amorphous Ga2O3, Ga atom (with a share of the trapped electrons; neighbours O at 1.88, 1.97, 2.08 and 2.08 Å; nearest metal Ga at 2.54 Å; 1.65 Å from the defect) at an O vacancy (charge 0; the missing O was bonded to 3 Ga; nearest metals Ga at 1.4 Å, Ga at 1.7 Å, Ga at 2.3 Å, Ga at 3.0 Å and Ga at 3.6 Å) | r²SCAN ΔSCF (remark: not checked against measurements; a learned potential made the glass) | core-level Ga 2p binding-energy shift (relative to its element's mean in the defect-free film) -0.52 eV
clean Pd(111) surface after uptake of 3.8 Br atoms/nm², reaction 1/2 Br2(g) → Br(surface), A = 0.79 nm² per surface cell | RPBE//r²SCAN+rVV10 (remark: r2SCAN+rVV10 missed its lab check; its electronic state is in doubt; r2SCAN+rVV10's magnetism here may be an artefact) | mean reaction energy (from zero up to this coverage) -1.27 eV | mean reaction energy (from 1.3 per nm² up to this coverage) -1.25 eV